## lithium samarium telluride (LiSmTe₂) (space group R3̄m)
r2SCAN results
near-Fermi-level density of states (DOS, window half-width ≈ 0.4 eV): 0.750 states/eV per atom
spin polarization ratio near the Fermi energy: 63.84 %
maximum local spin moment: 5.153 μ_B

## MoCoRhGa intermetallic (space group P4/mmm), periodic 2/2 multilayer
PET-OMat-S (machine-learned potential) results
heat of formation: -0.19 eV atom⁻¹

## ordered ZnTe₀.₂₅S₀.₂₅Se₀.₅ (space group P222₁), periodic 2/2 multilayer
HSE06 results
V/N: 23.6 Å^3/atom

## rutile titanium(IV) oxide (space group P4₂/mnm)
PBEsol results
remark: doubtful: two programs disagree under PBEsol
reflectivity at 589 nm: 26.46 %
index of refraction at 589 nm: 3.119
optical extinction coefficient at a wavelength of 193 nm: 1.017
expt.: refractive index = 2.616 (rutile, at 589 nm, lower of two principal indices)

## GeSc₂S₂Te₂ (space group Imm2)
r2SCAN results
heat of formation: -1.17 eV atom⁻¹

## LaZnAlGaGe (space group P4mm), periodic 2/2 multilayer
PBEsol results
V/N: 19.5 Å^3/atom

## Sc₄RuCuAgGa (space group R3̄m), periodic 2/2 multilayer
SevenNet-0 (machine-learned potential) results
Hill-averaged shear modulus G_H: 19.40 GPa
isotropic Young's modulus in the Voigt–Reuss–Hill (VRH) scheme: 54.38 GPa
elastic constant C11: 121.2 GPa
elastic constant C12: 79.12 GPa
elastic constant C13: 73.91 GPa
elastic constant C33: 131.5 GPa

## ZrV₂Mn intermetallic (space group P4/mmm)
LDA results
remark: doubtful: it includes the strain energy of another functional's geometry
heat of formation: 0.02 eV atom⁻¹

## vanadium ruthenium germanide (V₂Ru₃Ge₂) (space group R3m)
vdW-DF2 results
near-Fermi-level density of states (DOS, window half-width ≈ 0.4 eV): 0.331 states/eV per atom

## lutetium oxide bromide (LuOBr), free-standing 2D crystal
r2SCAN+D3(BJ) results
calculated E_g (direct): 4.563 eV

## CdZn5Se3S3 (space group R3), 1 + 1 superlattice
LDA results
electron band mass: 0.11 mₑ

## ordered Si₀.₅Sn₀.₂₅Ge₀.₂₅ (space group P4̄m2), periodic 2/2 multilayer
MACE-MPA-0 (machine-learned potential) results
Hill-averaged shear modulus G_H: 30.02 GPa
isotropic Young's modulus in the Voigt–Reuss–Hill (VRH) scheme: 78.70 GPa
Poisson's ratio from the Hill-averaged bulk and shear moduli: 0.311
theoretical Vickers hardness (H_v, empirical model): 4.534 GPa
polycrystalline longitudinal sound velocity: 5.104 km s⁻¹
transverse elastic wave velocity in the polycrystal: 2.675 km s⁻¹

## CaCe3S4 (space group Cmmm)
PET-OMat-S (machine-learned potential) results
heat of formation: -2.03 eV atom⁻¹

## iron nickel germanide (FeNiGe₂) (space group P6/mmm), periodic 1/1 multilayer
PBEsol results
crystal density: 7.796 g/cc
average distance from each atom to its closest neighbor: 2.438 angstrom
length of lattice vector a: 4.926 angstrom
lattice constant c: 7.901 angstrom
mean nearest-neighbour (NN) distance of iron for a coordination number of 10: 2.452 angstrom
mean nearest-neighbour (NN) distance of nickel for a coordination number of 10: 2.451 angstrom

## IrPb₂ intermetallic (space group Fm3̄m)
RPA@r2SCAN results
heat of formation: 0.14 eV atom⁻¹

## ScTiGa intermetallic (space group P4/nmm)
PBEsol results
V/N: 18.5 Å^3/atom

## tin lead oxide (SnPbO₂) (space group Pm), periodic 1/1 multilayer
rev-vdW-DF2 results
electron band mass: 0.30 mₑ

## ordered CsSn₀.₅Ge₀.₅ClBr₂ (space group Cm), periodic 2/2 multilayer
r2SCAN results
remark: doubtful: the result may owe much to the strain of another method's geometry
electron band mass: 0.32 mₑ

## MnFePt2Ni4 (space group P-4m2), 2 + 2 superlattice
r2SCAN results
crystal density: 12.25 g/cc
average distance from each atom to its closest neighbor: 2.586 angstrom
length of lattice vector a: 3.690 angstrom
lattice constant c: 14.65 angstrom
mean nearest-neighbour (NN) distance of iron for a coordination number of 12: 2.589 angstrom
mean nearest-neighbour (NN) distance of manganese for a coordination number of 12: 2.617 angstrom

## LaYIr₂AlGa₂ (space group Cm), periodic 1/1 multilayer
HSE06 results
near-Fermi-level density of states (DOS, window half-width ≈ 0.4 eV): 0.399 states/eV per atom

## Sc4Mn2Fe2Si3Ge (space group Pm), 4 + 4 superlattice
r2SCAN results
mean nearest-neighbour (NN) distance of manganese for a coordination number of 4: 2.524 angstrom
mean nearest-neighbour (NN) distance of iron for a coordination number of 4: 2.514 angstrom

## SrRhNiBi₂ intermetallic (space group P4/nmm)
PBEsol results
heat of formation: -0.38 eV atom⁻¹

## hafnium tantalum silicide (HfTaSi) (space group Pnma)
PET-OMat-S (machine-learned potential) results
V/N: 17.7 Å^3/atom

## InSn intermetallic (space group P4/mmm), periodic 3/3 multilayer
LDA results
calculated E_g: 0.00 eV
expt.: InSn (phase not stated): band gap = 0 eV (a metal, no gap)